First-principles data

According to SCAN+rVV10, LaCuIn (P63/mmc) (remark: doubtful: it relaxed to a cell whose proportions differ from the given one's by over 8%) has a near-Fermi-level density of states (DOS, window half-width ≈ 0.2 eV) of 0.934 states/eV per atom. According to LDA, PtFe2 (Fm-3m) has a near-Fermi-level density of states (DOS, window half-width ≈ 0.2 eV) of 1.241 states/eV per atom, an average electron speed at the Fermi level of 2.252 10⁵ m/s, a spin polarization near the Fermi level of -69.73 % and a highest spin magnetic moment among all atomic sites of 2.736 Bohr magnetons. According to r2SCAN, LuScZnIn (I4/mmm) (+3% biaxial strain in the (110) plane, other dimensions held) has a near-Fermi-level density of states (DOS, window half-width ≈ 0.2 eV) of 0.659 states/eV per atom, an E_strain of 17.89 meV per atom and a mean in-plane stress (negative in compression) of 4.164 GPa. At the MS-PBEl level, LaAgSb (I41md) shows a near-Fermi-level density of states (DOS, window half-width ≈ 0.2 eV) of 0.610 states/eV per atom. At the PBEsol level, ZrTiN2 (R-3m) shows a near-Fermi-level density of states (DOS, window half-width ≈ 0.2 eV) of 0.386 states/eV per atom, an average electron speed at the Fermi level of 6.836 10⁵ m/s, a Drude plasma energy ħω_p averaged over directions of 7.505 eV, a basal-plane Drude plasma energy ħω_p of 7.387 eV, a c-axis Drude plasma frequency of 7.735 eV and a bulk resistivity × MFP, directional mean of 7.013 10⁻¹⁶ Ω m². According to PBEsol, HfTaGa (Ima2) has a near-Fermi-level density of states (DOS, window half-width ≈ 0.2 eV) of 0.409 states/eV per atom, a Voigt–Reuss–Hill shear modulus of 103.0 GPa, an E_VRH of 255.7 GPa, a Drude plasma energy ħω_p averaged over directions of 3.119 eV, a bulk resistivity × MFP, directional mean of 21.10 10⁻¹⁶ Ω m² and a Poisson's ratio from the Hill-averaged bulk and shear moduli of 0.241. At the HSE06 level, Zr2VC (P-6m2) shows a near-Fermi-level density of states (DOS, window half-width ≈ 0.2 eV) of 0.665 states/eV per atom. According to optB88-vdW, Ag2Si (R-3m) has a near-Fermi-level density of states (DOS, window half-width ≈ 0.2 eV) of 0.235 states/eV per atom. According to SOGGA, Ge2Pb5C (Pmm2) has a near-Fermi-level density of states (DOS, window half-width ≈ 0.2 eV) of 0.395 states/eV per atom. According to r2SCAN+rVV10, Cu3InAl2 (P4/mmm) has a near-Fermi-level density of states (DOS, window half-width ≈ 0.2 eV) of 0.269 states/eV per atom. At the SCAN level, CaY3 (P4/mmm) shows a near-Fermi-level density of states (DOS, window half-width ≈ 0.2 eV) of 1.625 states/eV per atom, an average electron speed at the Fermi level of 1.951 10⁵ m/s and an energy relative to the P-6m2 phase of 30.14 meV per atom. According to rev-vdW-DF2, Zn7P (Fm-3m) has a near-Fermi-level density of states (DOS, window half-width ≈ 0.2 eV) of 0.300 states/eV per atom. At the mTASK level, Fe2CoPtNi2 (P4mm) (-2.4% biaxial strain in the (110) plane) shows a near-Fermi-level density of states (DOS, window half-width ≈ 0.2 eV) of 0.748 states/eV per atom, a spin polarization near the Fermi level of -65.79 % and a highest spin magnetic moment among all atomic sites of 3.215 Bohr magnetons. According to PBEsol, ZrNbTi2Si4 (Pm) has a near-Fermi-level density of states (DOS, window half-width ≈ 0.2 eV) of 0.461 states/eV per atom, a Voigt–Reuss–Hill shear modulus of 102.8 GPa, an E_VRH of 255.2 GPa, a Poisson's ratio from the Hill-averaged bulk and shear moduli of 0.241, a speed of sound (longitudinal, polycrystalline) of 7.548 km/s and a vt (polycrystal) of 4.409 km/s. According to HSEsol, VMoN (Imma) (on the lattice of TiMoN) has a near-Fermi-level density of states (DOS, window half-width ≈ 0.2 eV) of 0.341 states/eV per atom. According to HSE12s, CaTlN (P4/nmm) has a near-Fermi-level density of states (DOS, window half-width ≈ 0.2 eV) of 0.105 states/eV per atom. According to HSE06, CaLaPdZn2 (Imm2) (+1.2% biaxial strain in the (100) plane) has a near-Fermi-level density of states (DOS, window half-width ≈ 0.2 eV) of 0.618 states/eV per atom, an E_strain of 1.779 meV per atom and a mean in-plane stress (negative in compression) of 0.996 GPa. According to r2SCAN, La2PdSi3 (Pmm2) (+3% biaxial strain in the (001) plane) has a near-Fermi-level density of states (DOS, window half-width ≈ 0.2 eV) of 0.402 states/eV per atom, an E_strain of 19.90 meV per atom and a mean in-plane stress (negative in compression) of 4.560 GPa. At the r2SCAN level, SnSi3CGe3 (R3m) shows a near-Fermi-level density of states (DOS, window half-width ≈ 0.2 eV) of 0.025 states/eV per atom. According to HSEsol, La3As2P (P-3m1) has a near-Fermi-level density of states (DOS, window half-width ≈ 0.2 eV) of 0.037 states/eV per atom, a Voigt–Reuss–Hill shear modulus of 48.46 GPa, an E_VRH of 120.0 GPa, an elastic stiffness constant C11 of 137.5 GPa, an elastic stiffness constant C12 of 39.11 GPa and an elastic stiffness constant C13 of 52.66 GPa. According to HSE06, Ta2Ru3In (P4/mmm) has a near-Fermi-level density of states (DOS, window half-width ≈ 0.2 eV) of 0.439 states/eV per atom. According to HSE12s, FeB-type HfSi (Pnma) has a near-Fermi-level density of states (DOS, window half-width ≈ 0.2 eV) of 0.178 states/eV per atom. According to LDA, InZnAs2 (P2/m) (on the lattice of InAuAs2) has a near-Fermi-level density of states (DOS, window half-width ≈ 0.2 eV) of 0.442 states/eV per atom and an average electron speed at the Fermi level of 7.171 10⁵ m/s. At the MS-B86bl level, YHfIn2 (P4/mmm) shows a near-Fermi-level density of states (DOS, window half-width ≈ 0.2 eV) of 0.804 states/eV per atom and an average electron speed at the Fermi level of 3.607 10⁵ m/s.